compound; case; functional; remark; reaction energy with each species adsorbed separately [eV]
the reaction CH3CH2I* → CH3CHI* + H* on Ir(111) precovered with 7.8 Cl per nm²; 1.03 nm² cell; r2SCAN+rVV10//rev-vdW-DF2; "not checked against measurements; the search may have missed a lower arrangement of the layer"; 0.75
reaction AlH(hfac)* → AlH* + hfac* on Al/Cu-terminated η2-CuAl(001) (axes b < c < a); hfac: hexafluoroacetylacetonate; rev-vdW-DF2; this method puts whole depositions too far uphill; 0.78